Task: estimate the r2SCAN on r2SCAN+rVV10 geometries result for the adsorbed product of the step Ta(NMe2)5 → Ta(NMe2)4* + NMe2* on pristine Mo(110) (coverage 0.89 per nm²) (remark: the product may have lower forms).
Answer: work function after adsorption 2.62 eV

Task: estimate the r2SCAN on r2SCAN+rVV10 geometries result for reacted HCOOH (split into CHO2 (on Ru) and H (on Ru)) on pristine Ru(0001) (coverage 0.99 per nm²) (remark: other products may be lower).
Answer: work function after adsorption 4.69 eV